DFT results

Ba1 O7 Sr1 Ta2 (space group Immm, no. 71), N substituting for O (NO) (site 4 of 5), on 1 of 28 sublattice sites by r²SCAN -> total spin moment per cell 1 μ_B, largest atomic spin magnetic moment 0.650 μ_B
Co1 Fe6 Si1 (space group P4/mmm, no. 123), Sb substituting for Si (SbSi), on 1 of 4 sublattice sites by GGA-PBEsol -> total spin moment per cell 57.04 μ_B, largest atomic spin magnetic moment 2.465 μ_B
manganese silicon telluride (space group P$\bar{3}$1c, no. 163), neutral antisite Te on the Si sublattice (TeSi), periodic cell with 44 atoms by r²SCAN (remark: not the ground state; doubtful: the moment doesn't fit the electron count, so bands are partly filled on this k-mesh) -> total spin moment per cell 59.65 μ_B, largest atomic spin magnetic moment 4.621 μ_B
As1 H1 Sr1 (space group R3m, no. 160), neutral H-site vacancy (VH), periodic cell with 48 atoms by GGA-PBEsol (remark: doubtful) -> total spin moment per cell 0.483 μ_B, largest atomic spin magnetic moment 0.155 μ_B
Gd6 Mo1 O12 (space group R$\bar{3}$, no. 148), N substituting for O (NO) (next to 4 Gd), doped with 8.33% nitrogen by GGA-PBEsol (remark: doubtful) -> total spin moment per cell 41 μ_B, largest atomic spin magnetic moment 6.829 μ_B
Cd1 O6 Rb2 Se2 (space group R$\bar{3}$m, no. 166), Bi substituting for Se (BiSe), on 1 of 6 sublattice sites by GGA-PBEsol -> total spin moment per cell 1 μ_B, largest atomic spin magnetic moment 0.227 μ_B
Ti2VO6 (space group P42/mnm), neutral V vacancy, 36-atom cell by LDA (remark: doubtful) -> total spin moment per cell 0.000 μ_B, largest atomic spin magnetic moment 0.000 μ_B
Cu5 O13 Sc5 (space group P1, no. 1), Y substituting for Sc (YSc) (site 3 of 5), doped with 20% yttrium by r²SCAN -> total spin moment per cell 2 μ_B, largest atomic spin magnetic moment 0.596 μ_B